MgRuIrGa [F-43m], on the lattice of MgRuIrSn / r²SCAN / room-temperature resistivity 22 μΩ cm
HfNiSi4 [R-3m], lattice fixed to that of TiNiSi4 / r²SCAN / room-temperature resistivity 27 μΩ cm
ZrNbAlC [P63mc] / GGA-PBEsol / room-temperature resistivity 20 μΩ cm
LaNiZnGa [R3m] / r²SCAN / room-temperature resistivity 88 μΩ cm
Ta2Ga [I4/mmm] / GGA-PBEsol / room-temperature resistivity 35 μΩ cm
fluorite-type YH2 / GGA-PBEsol / room-temperature resistivity 13 μΩ cm
Sc4As3Se [Pm-3m] / r²SCAN / room-temperature resistivity 18 μΩ cm
CoB [Cmcm] / GGA-PBEsol / room-temperature resistivity 12 μΩ cm; vs measured: CoB (Pnma): resistivity = 76 μΩ cm (298 K)
Mg3TiAg4 [P4/mmm], lattice fixed to that of Mg3ScAg4 / GGA-PBEsol / room-temperature resistivity 22 μΩ cm
HfTiCSb [P-6m2], lattice fixed to that of HfZrCSb / r²SCAN / room-temperature resistivity 45 μΩ cm
V2Nb2CN3 [Pmm2] / r²SCAN / room-temperature resistivity 46 μΩ cm
Au3Li [Pm-3m], lattice fixed to that of Au3Cu / r²SCAN / room-temperature resistivity 8 μΩ cm
Ti2Si3 [P63/mmc] / GGA-PBEsol / room-temperature resistivity 51 μΩ cm
V3Mo3Ge2Si [P-62m] / r²SCAN / room-temperature resistivity 121 μΩ cm
LaY2Al9 [R-3m] / r²SCAN / room-temperature resistivity 33 μΩ cm
YCuZn [C2/m] / r²SCAN / room-temperature resistivity 35 μΩ cm